{"compound": "AuAgSr₂P₂", "space_group": "Pmma", "method": "HSE06", "calculated energy band gap [eV]": 0.35}
{"compound": "FeTa4Te4", "space_group": "Ibam", "method": "r²SCAN+rVV10", "calculated energy band gap [eV]": 0.00}